First-principles data

Calculations on a C atom (in C4H10AlO; bonded to 3 H and C; one of 2 alike) of the adsorbed product of the step N-H* + AlMe2(OiPr) → N-AlMe(OiPr)* + CH4 on α-cristobalite SiO<sub>2</sub>(101) surface with 4.9 NH<sub>2</sub> groups per nm² (coverage 0.61 per nm²) with r2SCAN ΔSCF on r2SCAN+rVV10 geometries (remark: its lab check passed, but had no case like this; one of several forms of this termination; the surface is metastable, as it has a lower form; the product may have lower forms) yield a C 1s BE (vs. E<sub>vac</sub> of the adsorbate-free surface, one-point calibration to experiment) of 288.65 eV.
With HSE06 ΔSCF on r2SCAN+rVV10 geometries, we obtain for a C atom (bonded to 2 H, and to O and 2 Hf of the surface) of intact adsorbed CH2 on HfO<sub>2</sub> (amorphous, 6.7 surface OH per nm²) (coverage 0.84 per nm²) (remark: its lab check passed, but had no case like this; one small patch, and a learned potential made the glass; at best metastable, as a reacted form is lower; a bond of the surface opens) a C 1s BE (vs. E<sub>vac</sub> of the adsorbate-free surface, one-point calibration to experiment) of 288.98 eV.
Calculations on a C atom (bonded to N and 3 C; C-N 1.48 Å, C-C 1.54 to 1.57 Å) of intact adsorbed W(NtBu)2(NMe2)2 on bare β-Si<sub>3</sub>N<sub>4</sub> (0001) surface (coverage 0.67 per nm²) with r2SCAN ΔSCF on r2SCAN+rVV10 geometries (remark: its lab check passed, but had no case like this; the surface is metastable, as it has a lower form; partly dissociated, with a bond stretched by over 18%) yield a C 1s BE (vs. E<sub>vac</sub> of the adsorbate-free surface, one-point calibration to experiment) of 292.48 eV.
Calculations on a C atom (bonded to H, O and 2 C; one of 4 alike) of intact adsorbed Hf(OiPr)4 on Al<sub>2</sub>O<sub>3</sub> (amorphous, 7.2 surface OH per nm²) (coverage 0.45 per nm²) with r2SCAN ΔSCF on r2SCAN+rVV10 geometries (remark: its lab check passed, but had no case like this; one small patch, and a learned potential made the glass; the surface is metastable, as it has a lower form) yield a C 1s BE (vs. E<sub>vac</sub> of the adsorbate-free surface, one-point calibration to experiment) of 290.97 eV.